Computed values

| Formula | Space group | Method | Calculated Eg (freestanding monolayer) [eV] |
|---|---|---|---|
| Ge1 Si1 Te3 | P-31m, No. 162 | r2SCAN+D4 | 0.00 |